DFT results

r2SCAN predicts that In4Pd2Mg (R-3m) has a reflectance at 450 nm of 67 %, a reflectance at 550 nm of 67 %, a reflectance at 633 nm of 80 % and a reflectance at 650 nm of 81 %. r2SCAN predicts that Bi2Pd3Se (C2/c) has a D(EF) of 0.36 per eV per atom. r2SCAN gives Y2NbCo2 (Immm) a Vzz at the Y nucleus of 6.53 ×10²¹ V/m², an electric field gradient asymmetry η at the yttrium nucleus of 0.92, a Vzz at the Nb nucleus of -6.66 ×10²¹ V/m², an electric field gradient asymmetry η at the niobium nucleus of 0.56, a Nb quadrupolar coupling constant CQ (absolute value) of 51.5 MHz and a highest pure quadrupole resonance frequency of niobium of 8.37 MHz. r2SCAN predicts that Zn10Fe3 (Fmm2) has a mean atomic volume of 13.6 A^3/atom. r2SCAN predicts that CuMoNb2 (P4/mmm) has a ⟨q_Bader⟩(Nb) of 0.71 e, a ⟨q_Bader⟩(Mo) of -0.57 e and a ⟨q_Bader⟩(Cu) of -0.85 e. r2SCAN gives Ni9Ti2Sc (P4/mmm) an average QTAIM atomic volume of Sc of 9.2 Å3, an average QTAIM atomic volume of Ti of 8.8 Å3 and an average QTAIM atomic volume of Ni of 12.6 Å3. r2SCAN+rVV10 gives Ag2Ba5N2 (C2/m) a ⟨q_Bader⟩(Ba) of 1.12 e, a ⟨q_Bader⟩(Ag) of -0.99 e and a ⟨q_Bader⟩(N) of -1.81 e. r2SCAN predicts that Sc6Ag5Zn (Cmmm) has a bare intraband plasma frequency ħω_p of 4.25 eV, a minimum unscreened ħω_p over polarizations of 4.13 eV, a ħω of the lowest plasmon of 11.38 eV, a −ε1/ε2 at 633 nm of 0.26, a fraction of incident sunlight absorbed by an opaque specimen of 43 % and a daylight transmission at 10 nm thickness of 49 %.